DFT results

| compound | space group | case | functional | remark | result |
|---|---|---|---|---|---|
| Nd2TeS2 | P-3m1 | (10-10) surface, ending in half a plane of Te over NdS, from the bulk band edges | HSE | 4f levels left out | ionization potential (IP) 5.86 eV |
| tetragonal SrMoO₄ | - | oxygen-site nitrogen | r2SCAN with HSE06 band edges | further charges may be stable | free-to-bound emission linewidth at 300 K (electron capture in charge state 0) 0.65 eV |
| c-BN | - | boron-site magnesium paired with a nitrogen vacancy defect | HSE | v_N can rearrange into a lower defect | E_bind (positive means attraction) for Fermi energy at the valence band edge 3.18 eV; E_bind (positive means attraction) for Fermi energy at mid-gap 3.30 eV; E_bind (positive means attraction) for Fermi energy at the conduction band edge 2.37 eV; E_bind (positive means attraction) for neutral defects 7.34 eV |
| tetragonal MgTaN₂ | I4₁/amd, No. 141 | - | r²SCAN | - | heat of formation -1.29 eV atom⁻¹ |